Computed values

At the HSE06 hybrid DFT level, interstitial H near the interface of amorphous SiO2 on amorphous InGaZnO4 (model 2) (0.4 Å into the amorphous SiO2 from interface 2, bonded to 1 O at charge +1, bonded to 1 Zn at charge -1) (remark: one site in one model; one charge is only metastable; the H stays a proton, with its electrons on the stack's own atoms; its depth differs with its charge; this method missed its lab check; includes rebonding) shows a vertical level above valence band of amorphous InGaZnO4 (charge 0 to +1) of 1.87 eV, a relaxation energy after the vertical transition (charge 0 to +1) of 2.76 eV and a mass-weighted displacement ΔQ between the charge states (+1/0) of 15.7 amu^½ Å.